Calculated properties

cinnabar (HgS) (space group P3221) was studied in r2SCAN+D3(BJ), where its cell length c equals 9.555 Å, its mass per unit volume equals 7.998 g cm⁻³, its average nearest-neighbor distance ⟨dNN⟩ equals 2.388 Å and its shortest Hg nearest-neighbor distance equals 2.388 Å. In the lab, it shows c = 9.495 Å (α (cinnabar), X-ray diffraction) and a density of 8 g/cm³ (cinnabar). AgZnAsO4 (space group #82) was studied in HSE06 hybrid DFT (remark: doubtful: two programs disagree under PBEsol), where its cell length c equals 8.377 Å. TaS2 (space group R-3m) (-3% uniaxial strain along [11-20]) was studied in r2SCAN+D3(BJ), where its cell length c equals 18.19 Å, its mass per unit volume equals 7.006 g cm⁻³, its average nearest-neighbor distance ⟨dNN⟩ equals 2.453 Å, its minimum first-shell distance around S equals 2.453 Å, its maximum distance from S to its first-shell neighbors equals 2.467 Å and its mean ε_trans equals 0.601 %. As measured, unstrained TaS2 (trigonal) has a density of 7.16 g/cm³ (powder, x-ray diffraction). Within r2SCAN meta-GGA, AlB5N6 (space group P3m1) (-3.6% biaxial strain in the (10-10) plane) is found to have a cell length c of 12.67 Å, a mass per unit volume of 3.661 g cm⁻³, an average nearest-neighbor distance ⟨dNN⟩ of 1.530 Å, a minimum first-shell distance around N of 1.483 Å, a maximum distance from N to its first-shell neighbors of 1.627 Å and an ε⊥ (normal to the (10-10) plane) of 1.178 %. scheelite-type SrWO4 (+3% [110] uniaxial strain) was studied in HSE06 hybrid DFT, where its cell length c equals 11.90 Å, its mass per unit volume equals 6.154 g cm⁻³, its average nearest-neighbor distance ⟨dNN⟩ equals 1.918 Å, its minimum first-shell distance around O equals 1.784 Å, its maximum distance from O to its first-shell neighbors equals 1.788 Å and its mean ε_trans equals -0.854 %. Experimentally, unstrained SrWO4 (scheelite type, I41/a) has a = 5.4, c = 11.91 Å. Experimentally, unstrained SrWO4 (scheelite, I41/a) has a density of 6.354 g/cm³. LaPtSbO6 (space group #149) (-0.8% equibiaxial strain in (10-10)) was studied in HSE06 hybrid DFT, where its cell length c equals 5.159 Å, its mass per unit volume equals 7.415 g cm⁻³, its average nearest-neighbor distance ⟨dNN⟩ equals 2.040 Å, its minimum first-shell distance around Pt equals 2.003 Å, its maximum distance from Pt to its first-shell neighbors equals 2.007 Å and its ε⊥ (normal to the (10-10) plane) equals 0.762 %. Within GGA-PBEsol, ordered Rb0.5Na2.5As (space group #156) (remark: doubtful) is found to have a cell length c of 10.09 Å. Within r2SCAN meta-GGA, Zr2Ni12Si7 (space group P-3) (-3.6% biaxial strain in the (11-20) plane) is found to have a cell length c of 3.417 Å, a mass per unit volume of 7.270 g cm⁻³, an average nearest-neighbor distance ⟨dNN⟩ of 2.281 Å, a minimum first-shell distance around Ni of 2.199 Å, a maximum distance from Ni to its first-shell neighbors of 2.783 Å and an ε⊥ (normal to the (11-20) plane) of 3.756 %. ErTi2Ga4 (space group #139) (+1% equibiaxial strain in (001)) was studied in GGA-PBEsol (remark: doubtful: the cell may not be fully relaxed), where its cell length c equals 5.301 Å, its minimum first-shell distance around Er equals 2.889 Å, its maximum distance from Er to its first-shell neighbors equals 2.889 Å and its ε⊥ (normal to the (001) plane) equals -1.216 %. Experiment gives unstrained ErTi2Ga4 (YbMo2Al4 type, I4/mmm) a = 6.706, c = 5.47 Å (powder diffraction). Within r2SCAN meta-GGA, AlB2-type TaB2 (space group #191) (+1.5% equibiaxial strain in (10-10)) is found to have a cell length c of 3.358 Å, a mass per unit volume of 12.01 g cm⁻³, an average nearest-neighbor distance ⟨dNN⟩ of 1.993 Å, a minimum first-shell distance around Ta of 2.441 Å, a maximum distance from Ta to its first-shell neighbors of 2.463 Å and an ε⊥ (normal to the (10-10) plane) of -0.850 %. Measurements on unstrained TaB2 (AlB2 type, P6/mmm) find a = 3.098, c = 3.241 Å. Measurements on unstrained TaB2 (hexagonal, P6/mmm) find a density of 12.54 g/cm³ (theoretical density from lattice). Mn2B (space group #140) (-1.5% [100] uniaxial strain) was studied in r2SCAN meta-GGA, where its cell length c equals 4.089 Å, its mass per unit volume equals 7.855 g cm⁻³, its average nearest-neighbor distance ⟨dNN⟩ equals 2.103 Å, its minimum first-shell distance around B equals 2.045 Å, its maximum distance from B to its first-shell neighbors equals 2.146 Å and its mean ε_trans equals 0.451 %. In the lab, unstrained Mn2B (tetragonal, I4/mcm) shows a = 5.149, c = 4.209 Å and a density of 7.2 g/cm³ (298 K). Within HSE06 hybrid DFT, Ba3SrGe2O6 (space group #164) (+2% equibiaxial strain in (10-10)) is found to have a cell length c of 7.148 Å, a mass per unit volume of 5.380 g cm⁻³, an average nearest-neighbor distance ⟨dNN⟩ of 2.136 Å, a minimum first-shell distance around O of 1.838 Å, a maximum distance from O to its first-shell neighbors of 1.844 Å and an ε⊥ (normal to the (10-10) plane) of -1.577 %. Within r2SCAN meta-GGA, Y4SeO2 (space group #166) (+0.5% equibiaxial strain in (11-20)) is found to have a cell length c of 36.05 Å, a mass per unit volume of 5.608 g cm⁻³, an average nearest-neighbor distance ⟨dNN⟩ of 2.496 Å, a minimum first-shell distance around O of 2.374 Å, a maximum distance from O to its first-shell neighbors of 2.578 Å and an ε⊥ (normal to the (11-20) plane) of -0.317 %. Within r2SCAN meta-GGA, Sc3N (space group #167) (-1.5% equibiaxial strain in (10-10)) is found to have a cell length c of 15.48 Å, a mass per unit volume of 3.456 g cm⁻³, an average nearest-neighbor distance ⟨dNN⟩ of 2.230 Å, a minimum first-shell distance around N of 2.221 Å, a maximum distance from N to its first-shell neighbors of 2.256 Å and an ε⊥ (normal to the (10-10) plane) of 1.134 %. NiCu4Al2 (space group #166) (+1.6% [11-20] uniaxial strain) was studied in r2SCAN meta-GGA, where its cell length c equals 42.10 Å, its mass per unit volume equals 7.099 g cm⁻³, its average nearest-neighbor distance ⟨dNN⟩ equals 2.497 Å, its minimum first-shell distance around Al equals 2.469 Å, its maximum distance from Al to its first-shell neighbors equals 2.691 Å and its mean ε_trans equals -0.572 %. Within GGA-PBEsol, La6FeCoSn2 (space group #107) (-3% [100] uniaxial strain) is found to have a cell length c of 10.51 Å, a mass per unit volume of 7.150 g cm⁻³, an average nearest-neighbor distance ⟨dNN⟩ of 2.761 Å, a minimum first-shell distance around Co of 2.581 Å, a maximum distance from Co to its first-shell neighbors of 2.635 Å and a mean ε_trans of 0.839 %. Within GGA-PBEsol, GdMnSi (space group #129) (-1% equibiaxial strain in (100)) is found to have a cell length c of 6.985 Å, a mass per unit volume of 7.493 g cm⁻³, an average nearest-neighbor distance ⟨dNN⟩ of 2.561 Å, a minimum first-shell distance around Si of 2.385 Å, a maximum distance from Si to its first-shell neighbors of 2.398 Å and an ε⊥ (normal to the (100) plane) of 1.009 %. Experimentally, unstrained GdMnSi (PbFCl type, P4/nmm) has a = 4.009, c = 7.183 Å. BaNiPdP4 (space group #119) (-1.5% [100] uniaxial strain) was studied in r2SCAN meta-GGA, where its cell length c equals 5.911 Å, its mass per unit volume equals 5.405 g cm⁻³, its average nearest-neighbor distance ⟨dNN⟩ equals 2.392 Å, its minimum first-shell distance around Ba equals 3.274 Å, its maximum distance from Ba to its first-shell neighbors equals 3.782 Å and its mean ε_trans equals 0.782 %. LiNbPt2 (space group #123) was studied in GGA-PBEsol (remark: doubtful), where its cell length c equals 6.934 Å. PbB2SnO6 (space group #148) was studied in r2SCAN meta-GGA (remark: doubtful: two programs disagree under PBEsol), where its cell length c equals 16.90 Å and its average of the 6 shortest interatomic distances from the Sn site equals 2.057 Å. Au2InGaS4 (space group #121) was studied in r2SCAN meta-GGA (remark: doubtful: two programs disagree under PBEsol), where its cell length c equals 11.68 Å. Within r2SCAN meta-GGA, Ta2Zn2C (space group #166) (remark: doubtful: two programs disagree under PBEsol) is found to have a cell length c of 27.44 Å. Within HSE06+D3, AuS2Cl (space group #20) (+1% [100] uniaxial strain) (remark: doubtful: two programs disagree under rev-vdW-DF2) is found to have a cell length c of 4.477 Å. Within GGA-PBEsol, Na2MnSiSe4 (space group #81) (-0.5% equibiaxial strain in (100)) is found to have a cell length c of 8.834 Å, a mass per unit volume of 3.655 g cm⁻³, an average nearest-neighbor distance ⟨dNN⟩ of 2.473 Å, a minimum first-shell distance around Se of 2.286 Å, a maximum distance from Se to its first-shell neighbors of 2.471 Å and an ε⊥ (normal to the (100) plane) of 0.445 %.